Simulation summary

crystal, space group, case, theory, remark, result
ordered In0.75Al0.25As, P-43m, "Ag interstitial (Ag_{i}), an ordered alloy, in the growth that favours it most, with chemical potentials relative to the elements of 0 eV for Ag", r2SCAN+rVV10 with HSE06 band edges + a hydrogenic model with r2SCAN's band mass, a lower state may be missing; not checked against measurements, "E_f(q = 0, EF = E_VBM) 1.69 eV"
bixbyite La2O3, -, "Pt dopant on a La site (Pt_{La}), on the 24d site with 6 O neighbours at a mean 2.45 Å, in the growth that favours it most, with chemical potentials relative to the elements of -0.49 eV for Pt and -7.53 eV for La", r2SCAN with HSE06 band edges, not checked against measurements, "E_f(q = -2, EF = E_VBM) 7.61 eV; E_f(q = -3, EF = E_VBM) 10.40 eV; formation energy (EF = Eg/2) 2.09 eV"